Calculations on an In₀.₂₅Ga₀.₇₅N/In₀.₁₈₇₅Al₀.₃₁₂₅Ga₀.₅N heterostructure on In₀.₂₅Ga₀.₇₅N(0001) with HSE06+SOC yield a conduction band offset ΔEc (positive if lower in In₀.₂₅Ga₀.₇₅N) of 0.467 eV, a computed energy gap of In₀.₂₅Ga₀.₇₅N of 2.259 eV and a computed energy gap of In₀.₁₈₇₅Al₀.₃₁₂₅Ga₀.₅N of 2.954 eV.

With r²SCAN+rVV10, we obtain for monoclinic Y₂SiO₅(201̄) with a cubic LaZn(110) overlayer (remark: this method failed a lab check: work of separation) a work of separation W_sep of 1.53 J/m2.

Calculations on a Sb₂Te₂Se/PtS₂ heterobilayer with r²SCAN+rVV10 yield an interlayer binding energy per unit area of 15.54 meV/Å², a van der Waals gap of 3.419 Å and an interface dipole Δ of -0.237 eV.

Calculations on rhombohedral Bi₂Te₃(0001) with a MAX-phase Ti₂GaN(0001) overlayer with r²SCAN+rVV10 (remark: this method failed a lab check: work of separation) yield a work of separation W_sep of 2.24 J/m2.

Calculations on the monoclinic MgV₂O₆(001)/M-NdNbO₄(110) heterointerface with r²SCAN+rVV10 with HSE06 band edges (remark: 4f levels left out) yield a valence band offset ΔEv (positive if lower in NdNbO₄) of -0.24 eV and a conduction band offset ΔEc (positive if lower in NdNbO₄) of -1.44 eV.

With a dielectric-dependent hybrid+SOC, we obtain for a LaScO₃/BaSnO₃ heterostructure on BaSnO₃(001) (remark: this method failed a lab check: barrier for electrons) a conduction band offset ΔEc (positive if lower in LaScO₃) of -3.507 eV.

Experiment gives Pd on WSe2 a Schottky barrier for electrons of 0.82 eV (extracted with tunnelling model assuming 1.3 eV gap, ambipolar transistor current ratio) and a Schottky barrier for holes of 0.48 eV (extracted with tunnelling model assuming 1.3 eV gap, ambipolar transistor current ratio). Calculations on a face-centered cubic Pd(111) contact on hexagonal WSe₂(0001) with r²SCAN+rVV10 with HSE06 band edges (remark: this method failed a lab check: a barrier's change between two metals on one substrate) yield a ΦBn of 0.86 eV and a ΦBp of 0.56 eV.

Calculations on a Si₀.₂₅Ge₀.₇₅/Ge₀.₉₀₆₂₅Sn₀.₀₉₃₇₅ heterostructure on Si₀.₂₅Ge₀.₇₅(001) with HSE06+SOC yield a conduction band offset ΔEc (positive if lower in Si₀.₂₅Ge₀.₇₅) of -0.040 eV, a valence band offset ΔEv (positive if lower in Ge₀.₉₀₆₂₅Sn₀.₀₉₃₇₅) of -0.456 eV, a computed energy gap of Si₀.₂₅Ge₀.₇₅ of 0.925 eV and a computed energy gap of Ge₀.₉₀₆₂₅Sn₀.₀₉₃₇₅ of 0.428 eV.

Calculations on Cmcm Zr3AlN(001) on R-3m RbLuS2(0001) with r²SCAN+rVV10 with HSE06 band edges (remark: this method failed a lab check: a barrier's change between two metals on one substrate) yield a ΦBn of 2.98 eV and a ΦBp of 0.26 eV.

Calculations on AlAs0.75Sb0.25/Si0.125Ge0.875 on GaAs(110) with HSE06+SOC yield a valence band offset ΔEv (positive if lower in Si₀.₁₂₅Ge₀.₈₇₅) of -0.671 eV, a computed energy gap of AlAs₀.₇₅Sb₀.₂₅ of 1.263 eV and a computed energy gap of Si₀.₁₂₅Ge₀.₈₇₅ of 0.764 eV.

With r²SCAN+rVV10, we obtain for Cu(001) bonded to NiGe(011) a work of separation W_sep of 2.62 J/m2, an adhesion energy Wad (capped at twice the metal's surface energy) of 2.62 J/m2, a Young's contact angle of 73 degrees and an interlayer distance at the interface of 1.68 Å.

Calculations on Pnma PtSi(101) on I4/m Ga2Te5(100) with r²SCAN+rVV10 yield a smallest cross-interface atomic separation of 2.62 Å and an interface dipole Δ of -0.60 eV.

With DFT-HSE06, we obtain for the tetragonal CdSnAs₂(101)/chalcopyrite AgAlTe₂(101) heterointerface, lattice match 2 (remark: this method missed its lab check) a valence band offset ΔEv (positive if lower in AgAlTe₂) of 0.60 eV and a conduction band offset ΔEc (positive if lower in AgAlTe₂) of -1.17 eV.

With r²SCAN+rVV10, we obtain for Pm-3m BaMoO3(100) on P-6m2 WN(10-12) a work of separation W_sep of 3.86 J/m2, a smallest cross-interface atomic separation of 1.96 Å and a work function of BaMoO₃ minus that of WN of -1.14 eV.

Calculations on crystalline Hf3MoC4 on amorphous Al2O3 with 4.5 O/nm² between them with r²SCAN with HSE06 band edges (remark: a learned potential made the glass; doubtful) yield a ΦBp of 4.261 eV.

With r²SCAN+rVV10, we obtain for tetragonal TmOI(001) with a cation-ordered rock-salt Li₃NbO₄(100) overlayer a work of separation W_sep of 0.26 J/m2, a smallest cross-interface atomic separation of 3.49 Å and an interface dipole Δ of 0.19 eV.

With r²SCAN+rVV10, we obtain for cubic CeO₂(111) with a MAX-phase Zr₂InN(0001) overlayer a smallest cross-interface atomic separation of 2.03 Å and an interface dipole Δ of 0.16 eV.

Calculations on cubic CaTe(100) with a zircon-type HfSiO₄(110) overlayer with r²SCAN+rVV10 yield a work of separation W_sep of 0.51 J/m2, a smallest cross-interface atomic separation of 2.42 Å and an interface dipole Δ of 0.23 eV.

With r²SCAN+rVV10 with HSE06 band edges, we obtain for monolayer InSe on Al(110) (remark: this method failed a lab check: a barrier's change between two contacts, against spectra) a ΦBn of 0.141 eV and a ΦBp of 2.271 eV.

With r²SCAN+rVV10 with HSE06 band edges, we obtain for a hexagonal AlB₂(0001) contact on rhombohedral CuInO₂(011̄2) (remark: this method failed a lab check: a barrier's change between two metals on one substrate) a ΦBn of 0.28 eV and a ΦBp of 1.40 eV.

Calculations on cubic LaN(100) with a rhombohedral Sb(0001) overlayer with r²SCAN+rVV10 yield a smallest cross-interface atomic separation of 2.15 Å and an interface dipole Δ of 1.62 eV.

Calculations on the tetragonal ZnGeAs₂(110)/cubic SrF₂(110) heterointerface with r²SCAN+rVV10 with HSE06 band edges yield a valence band offset ΔEv (positive if lower in SrF₂) of 5.65 eV and a conduction band offset ΔEc (positive if lower in SrF₂) of -2.40 eV.

With r²SCAN+rVV10, we obtain for tetragonal InGaAs₂(112) [zincblende (110)] with a cubic GaAs(110) overlayer, lattice match 2 an ideal work of separation of 1.58 J/m2, a min. cross-interface atomic distance of 2.46 Å and an interface dipole Δ of 0.09 eV.

Calculations on amorphous Sm0.7Mg0.3O1.35 on GaN with DFT-r2SCAN (remark: a learned potential made the glass) yield a mass density of the insulator of 6.205 g/cc and an electronic contribution to the insulator's dielectric constant of 3.745.